crystal	case	method	distance from Er to Si (the 2 nearest Si among the neighbors of Er and of its starting site) [Å]	distance from Er to Si (the 3rd to 4th nearest Si among the neighbors of Er and of its starting site) [Å]
zinc blende Ge0.5Si0.5	Ge-site Er, off-center erbium in the +1 charge state, ordered host model	r2SCAN	2.67	2.82